Simulation summary

1. CuAgIn$_2$Se$_2$Te$_2$ (space group P1): HSE computed bandgap energy 0.9 eV
2. Ti$_6$AuPd (space group Pm$\bar{3}$): PET-OMAD-S (machine-learned potential) enthalpy of formation -0.4 eV/atom